B2 CaPd, compare: structure by PBEsol → GGA-PBEsol atomic volume 20.85 Å³ per atom, PBEsol formation energy -0.616 eV/atom